With RPBE, we obtain for the Bi_Sn defect in SnGe₂O₆ (space group C2/c, No. 15) (1/4 substitution) a total magnetization of the cell of 1 μ_B and a maximum local spin moment of 0.205 μ_B.